Computed values

Zr5Y (P-62m) was studied in r²SCAN, where its shear elastic modulus equals 42.2 GPa, its Young's modulus equals 108 GPa, its Poisson's ratio equals 0.28, its density equals 6.11 g cm⁻³, its bulk modulus under hydrostatic loading equals 82.8 GPa and its universal anisotropy index A^U equals 0.06. Within r²SCAN, Ti4Ru3Al (Pmmm) is found to have a shear elastic modulus of 90.9 GPa, a Young's modulus of 237 GPa, a Poisson's ratio of 0.30, a density of 7.35 g cm⁻³, a bulk modulus under hydrostatic loading of 198 GPa and a universal anisotropy index A^U of 0.49.